Calculated properties

crystal	symmetry	case	theory	remark	result
PdBr2	C2/c	at 600 K	r²SCAN+rVV10	-	median group velocity of heat-carrying phonons along the direction of highest thermal conductivity 1.2 km/s; κ-weighted median phonon lifetime for transport along the most conductive direction 2.4 ps
Ba3Hf2Se7	I4/mmm	holes	r²SCAN with spin–orbit coupling	The undoped crystal's own electrons and holes change the coefficient by 10 μV/K or more up to 10¹⁸ per cm³ at 600 K and up to 10¹⁹ at 900 K, and the second set's often at heavier doping and lower temperature too. Those values, of which some even have their sign reversed, hang on the gap, and on giving electrons and holes the same relaxation time. r2SCAN usually makes a gap too narrow. HSE06 gives these bands a gap of 0.94 eV	Seebeck coefficient (1e+18 cm⁻³ doping, 900 K) -277 μV/K; Seebeck coefficient (1e+19 cm⁻³ doping, 900 K) 168 μV/K; Seebeck coefficient (1e+20 cm⁻³ doping, 900 K) 341 μV/K; Seebeck coefficient (1e+21 cm⁻³ doping, 900 K) 179 μV/K
ordered CdTe0.2Se0.8	P3m1	calculated at 300 K	r²SCAN+rVV10	-	median mean free path of heat carriers 57 nm; median v_g of heat-carrying phonons 1.4 km/s; median relaxation time of heat-carrying phonons 39 ps
K2Zn4Mn2Si4O15	Imm2	-	r²SCAN+U	-	√⟨u_a²⟩ of K at 298 K 0.140 Å; root-mean-square displacement of potassium atoms along b at 298 K 0.103 Å; rms displacement of K along c at 298 K 0.151 Å; √⟨u_a²⟩ of Zn at 298 K 0.088 Å; root-mean-square displacement of zinc atoms along b at 298 K 0.083 Å; rms displacement of Zn along c at 298 K 0.087 Å
Mn2ZrS4	P4122	-	DFT-r2SCAN	without LO-TO splitting	highest phonon wavenumber at q = 0 (without LO–TO splitting) 367 cm⁻¹
Ag2MgSiS4	I-42m	-	DFT-r2SCAN	-	square of the largest thickness-shear coupling factor k 5.6 %; maximum e_31,f 0.37 C m⁻²; highest figure of merit for piezoelectric energy harvesting 1.9 GPa
Al5P3S3	Pmm2	calculated at 600 K	DFT-r2SCAN	-	ω at 50% κ_ph accumulation 74 cm⁻¹; ω at 90% κ_ph accumulation 190 cm⁻¹
Sr9Cu2Zn4O14	C2/m	calculated at 600 K	DFT-r2SCAN	-	median mean free path of heat carriers 16 nm; median v_g of heat-carrying phonons 2.5 km/s; median relaxation time of heat-carrying phonons 6.0 ps
CaRh2Ge2	I4/mmm	-	HSE06 with spin–orbit coupling	-	300 K thermoelectric power (TEP) without doping 0 μV/K; 600 K thermoelectric power (TEP) without doping 1 μV/K; 900 K thermoelectric power (TEP) without doping 1 μV/K
CdIn2Se4	I-42m	-	r²SCAN+rVV10 and r²SCAN	-	square of the largest thickness-shear coupling factor k 2.7 %; maximum e_31,f 0.27 C m⁻²; highest figure of merit for piezoelectric energy harvesting 0.81 GPa
ZrSe5	Cmcm	-	HSE06 with spin–orbit coupling	-	300 K thermoelectric power (TEP) without doping -15 μV/K; 600 K thermoelectric power (TEP) without doping -14 μV/K; 900 K thermoelectric power (TEP) without doping -22 μV/K
ScAlTeO6	P-31c	-	DFT-r2SCAN	-	Fröhlich α (electrons) 2.76; E_b (electron polaron) 233 meV; e⁻ polaron eff. mass 2.2 m₀; average ħω_LO 81 meV